{"compound": "cubic CeO2", "system": "scandium dopant on a cerium site (Sc_{Ce}), N↑ − N↓ equivalent to 1 μB at q = 0 and 0 μB at q = -1", "method": "DD-r²SCAN", "remark": "the host itself traps this carrier about as well", "transition level above valence band (0/-1) [eV]": 0.86, "transition level below conduction band (0/-1) [eV]": 2.74}
{"compound": "anatase O2Ti", "space_group": "I41/amd, No. 141", "system": "yttrium dopant on a titanium site (Y_{Ti}), N↑ − N↓ equivalent to 2 μB at q = +1 and 1 μB at q = 0", "method": "r²SCAN", "remark": "the same atoms are lower as another defect; the host itself traps this carrier about as well; this method missed its lab check", "transition level above valence band (+1/0) [eV]": 0.18, "transition level below conduction band (+1/0) [eV]": 2.34}
{"compound": "HfO2", "space_group": "P42/nmc", "system": "Rh on Hf's site", "method": "r²SCAN with HSE06 band edges", "remark": "less sure for a partly filled d or f shell; the host's gap may be too narrow", "transition level above valence band (0/-1) [eV]": 2.61, "transition level below conduction band (0/-1) [eV]": 3.76}
{"compound": "wurtzite InN", "system": "lithium dopant on an indium site (Li_{In})", "method": "DD-RSH-CAM + a hydrogenic model with r²SCAN's band mass", "remark": "an unsure finite-size correction; this method missed its lab check", "transition level above valence band (+2/+1) [eV]": 0.66, "transition level below conduction band (+2/+1) [eV]": 0.02, "transition level above valence band (+1/0) [eV]": 0.68, "transition level below conduction band (+1/0) [eV]": 0.00}
{"compound": "HfO4Zr", "space_group": "Pc, No. 7", "system": "lanthanum-vacancy pair (La_{Zr}–Vac_{O}), chemically ordered alloy, most stable configuration at every charge state", "method": "DD-r²SCAN", "remark": "not checked against measurements", "transition level above valence band (+1/0) [eV]": 4.28, "pressure coefficient of the transition level's height above the valence band (+1/0) [meV/GPa]": 3, "pressure coefficient of the transition level's depth below the conduction band (+1/0) [meV/GPa]": 11}
{"compound": "stibnite S3Sb2", "system": "zinc dopant on an antimony site (Zn_{Sb}), Wyckoff position 4c, coordinated by 6 S at an average distance of 2.84 Å", "method": "r²SCAN+rVV10 with HSE06 band edges", "remark": "this method missed its lab check", "transition level above valence band (+1/-1) [eV]": 0.58, "transition level below conduction band (+1/-1) [eV]": 1.25}
{"compound": "argutite (GeO2)", "system": "zinc dopant on a germanium site (Zn_{Ge}), N↑ − N↓ equivalent to 1 μB at q = -1 and 0 μB at q = -2", "method": "HISS", "remark": "this method missed its lab check", "transition level above valence band (-1/-2) [eV]": 1.28, "transition level below conduction band (-1/-2) [eV]": 3.76}
{"compound": "tetragonal O3PbTi", "system": "selenium dopant on an oxygen site (Se_{O}), 1b site, CN = 1 (Ti), d_avg = 1.76 Å", "method": "HSE", "remark": "the host's gap is unsure", "transition level above valence band (+1/0) [eV]": 0.72, "transition level below conduction band (+1/0) [eV]": 2.39}
{"compound": "Si2CN4", "space_group": "Aea2", "system": "Sn on C's site", "method": "DD-RSH-CAM", "transition level above valence band (+1/0) [eV]": 1.76, "transition level below conduction band (+1/0) [eV]": 5.70, "transition level above valence band (0/-1) [eV]": 3.55, "transition level below conduction band (0/-1) [eV]": 3.91, "transition level above valence band (-1/-2) [eV]": 4.64, "transition level below conduction band (-1/-2) [eV]": 2.81}
{"compound": "MgO", "space_group": "Fm-3m, No. 225", "system": "gallium-gallium pair (Ga_{Mg}–Ga_{Mg}), ground-state structure at each charge state q", "method": "DD-r²SCAN", "remark": "the pair may not be bound; not checked against measurements", "transition level above valence band (0/-2) [eV]": 7.48, "pressure coefficient of the transition level's height above the valence band (0/-2) [meV/GPa]": 54, "pressure coefficient of the transition level's depth below the conduction band (0/-2) [meV/GPa]": 11}
{"compound": "tungsten interstitial in amorphous HfO2", "system": "averaged over cells with only the lowest-energy site of each counted", "method": "DD-PBE0 on r²SCAN geometries", "remark": "not checked against measurements; a learned potential made the glass; an electronic state is unsure", "transition level above valence band (+5/+4) [eV]": 3.36, "transition level above valence band (+4/+2) [eV]": 3.80}
{"compound": "rhombohedral AlLaO3", "space_group": "R-3c, No. 167", "system": "oxygen vacancy defect (Vac_{O}), N↑ − N↓ equivalent to 0 μB at q = +2 and 1 μB at q = +1", "method": "HSE", "transition level above valence band (+2/+1) [eV]": 3.53, "transition level below conduction band (+2/+1) [eV]": 1.93}
{"compound": "c-BP", "system": "interstitial platinum (Pt_{i})", "method": "HSE", "remark": "a lower state may be missing; spin-orbit coupling matters here, and is left out; less sure for a partly filled d or f shell; a charge may not be stable; this method missed its lab check", "transition level above valence band (+2/+1) [eV]": 0.12, "transition level below conduction band (+2/+1) [eV]": 1.84}
{"compound": "Ge4Se3S", "space_group": "P-1", "system": "Ir on Ge's site, an ordered alloy, on the 2i site with 1 S + 2 Se neighbours at a mean 2.53 Å", "method": "HSE", "remark": "spin-orbit coupling matters here, and is left out; less sure for a partly filled d or f shell; a charge may not be stable", "transition level above valence band (+1/0) [eV]": 0.68, "transition level below conduction band (+1/0) [eV]": 0.78, "transition level above valence band (0/-1) [eV]": 0.79, "transition level below conduction band (0/-1) [eV]": 0.68, "transition level above valence band (-1/-2) [eV]": 1.17, "transition level below conduction band (-1/-2) [eV]": 0.30}
{"compound": "α-quartz SiO2", "space_group": "P3221", "system": "S on O's site next to a vacancy of Si, in its lowest form at each charge", "method": "DD-r²SCAN", "remark": "not checked against measurements", "transition level above valence band (0/-2) [eV]": 7.18}
{"compound": "zinc-blende AsGa", "system": "arsenic-vacancy pair (As_{Ga}–Vac_{Ga}), N↑ − N↓ equivalent to 2 μB at q = +1 and 1 μB at q = 0", "method": "r²SCAN", "remark": "the same atoms are lower as another defect; the spin is unsure; depends on the cell's size; this method missed its lab check", "transition level above valence band (+1/0) [eV]": 0.01, "transition level below conduction band (+1/0) [eV]": 0.95}
{"compound": "AlAs8Ga7", "space_group": "F-43m, No. 216", "system": "tantalum dopant on a gallium site (Ta_{Ga}), ordered alloy, Wyckoff position 4a, coordinated by 4 As at an average distance of 2.46 Å", "method": "HSE", "remark": "spin-orbit coupling matters here, and is left out; less sure for a partly filled d or f shell; a charge may not be stable", "transition level above valence band (+2/+1) [eV]": 0.17, "transition level below conduction band (+2/+1) [eV]": 1.31}
{"compound": "orthorhombic Sb2Se3", "system": "chlorine dopant on a selenium site (Cl_{Se}), Wyckoff position 4c, coordinated by 3 Sb at an average distance of 2.76 Å", "method": "HSE", "remark": "a lower state may be missing; this method missed its lab check", "transition level above valence band (+1/-1) [eV]": 1.26, "transition level below conduction band (+1/-1) [eV]": 0.18}
{"compound": "monoclinic As2Se3", "space_group": "P21/c, No. 14", "system": "potassium dopant on an arsenic site (K_{As}), occupying 4e with 3 Se neighbours at an average 2.42 Å", "method": "HSE", "transition level above valence band (0/-2) [eV]": 1.43, "transition level below conduction band (0/-2) [eV]": 0.61}
{"compound": "wurtzite GaN", "system": "manganese-sulfur pair (Mn_{Ga}–S_{N}), total magnetization (μB): 4 for q = +1, 5 for q = 0, metastable minimum for q = +1", "method": "HISS", "remark": "this method missed its lab check", "transition level above valence band (+1/0) [eV]": 1.23, "transition level below conduction band (+1/0) [eV]": 2.82}
{"compound": "monoclinic ZrO2", "space_group": "P21/c", "system": "Tc on Zr's site, net spin 3 μB at charge 0 and 2 μB at charge -1", "method": "r²SCAN", "remark": "this method missed its lab check", "transition level above valence band (0/-1) [eV]": 3.34, "transition level below conduction band (0/-1) [eV]": 0.81}
{"compound": "beta-N4Si3", "system": "tantalum dopant on a silicon site (Ta_{Si})", "method": "DD-RSH-CAM", "remark": "spin-orbit coupling matters here, and is left out; less sure for a partly filled d or f shell; this method missed its lab check", "transition level above valence band (-1/-3) [eV]": 5.70, "transition level below conduction band (-1/-3) [eV]": 1.17}
{"compound": "isolated Si adatom on an unsupported 1T-HfS2 monolayer", "method": "r²SCAN+rVV10+SOC", "remark": "such values missed their lab check", "transition level above valence band (0/-1) [eV]": 2.20, "transition level below conduction band (0/-1) [eV]": -0.64, "transition level relative to the vacuum level (0/-1) [eV]": -4.44}
{"compound": "α-As2Te3", "space_group": "C2/m", "system": "Nb on As's site, on the 4i site with 6 Te neighbours at a mean 2.87 Å", "method": "G0W0@r²SCAN + r²SCAN+rVV10 relaxation energies", "remark": "not converged with the cell's size; spin-orbit coupling matters here, and is left out; less sure for a partly filled d or f shell; a charge may not be stable; not checked against measurements", "transition level above valence band (+1/-2) [eV]": 0.60}
{"compound": "B4 OZn", "system": "indium-vacancy pair (In_{Zn}–Vac_{Zn}), ground-state structure at each charge state q", "method": "DD-r²SCAN", "remark": "not checked against measurements", "transition level above valence band (0/-1) [eV]": 1.33, "pressure coefficient of the transition level's height above the valence band (0/-1) [meV/GPa]": -17, "pressure coefficient of the transition level's depth below the conduction band (0/-1) [meV/GPa]": 33}
{"compound": "zinc-blende GaP", "space_group": "F-43m", "system": "Ta on Ga's site, net spin 1 μB at charge +1 and 2 μB at charge 0", "method": "HISS", "remark": "this method missed its lab check", "transition level above valence band (+1/0) [eV]": 0.93, "transition level below conduction band (+1/0) [eV]": 1.61}
{"compound": "interstitial O in amorphous InGaZnO4 (cooled at 270 K/ps)", "system": "at a site where it rests at charge 0 as a peroxide ion, with O bonded to In at 2.15 Å, In at 2.21 Å, Zn at 2.36 Å, and O bonded to Zn at 1.99 Å, Zn at 2.12 Å", "method": "HSE06 (relaxed in HSE06)", "remark": "a learned potential made the glass; not checked against measurements, and a related check on crystals missed; one site in one model", "transition level above valence band (0/-2) [eV]": 1.62}
{"compound": "CaF2", "space_group": "Fm-3m, No. 225", "system": "niobium dopant on a calcium site (Nb_{Ca})", "method": "G0W0@r²SCAN + r²SCAN relaxation energies", "remark": "less sure for a partly filled d or f shell; the host's gap may be too narrow; a doubtful quasiparticle; not converged with the cell's size; not checked against measurements", "transition level above valence band (0/-1) [eV]": 11.08}
{"compound": "an adatom of Sn on free-standing monolayer InSe", "method": "HSE", "remark": "such values missed their lab check", "transition level above valence band (0/-1) [eV]": 2.46, "transition level below conduction band (0/-1) [eV]": -0.19, "transition level relative to the vacuum level (0/-1) [eV]": -3.98}
{"compound": "MgSe2Zn", "space_group": "P-4m2, No. 115", "system": "platinum dopant on a magnesium site (Pt_{Mg}), alloy with an ordered atomic arrangement", "method": "HSE", "remark": "spin-orbit coupling matters here, and is left out; less sure for a partly filled d or f shell; the host's gap may be too narrow", "transition level above valence band (+1/0) [eV]": 0.84, "transition level below conduction band (+1/0) [eV]": 2.10, "transition level above valence band (0/-1) [eV]": 1.91, "transition level below conduction band (0/-1) [eV]": 1.03}
{"compound": "cubic AlAs", "system": "vanadium dopant on an aluminum site, N↑ − N↓ equivalent to 2 μB at q = 0 and 3 μB at q = -1", "method": "DD-r²SCAN", "transition level above valence band (0/-1) [eV]": 1.76, "transition level below conduction band (0/-1) [eV]": 0.58}
{"compound": "c-In2O3", "system": "zinc-zinc pair (Zn_{In}–Zn_{In}), ground-state structure at each charge state q", "method": "DD-r²SCAN", "remark": "the pair may not be bound; its two charges lie on unlike sites or axes; not checked against measurements", "transition level above valence band (0/-2) [eV]": 2.10, "pressure coefficient of the transition level's height above the valence band (0/-2) [meV/GPa]": 3, "pressure coefficient of the transition level's depth below the conduction band (0/-2) [meV/GPa]": 33}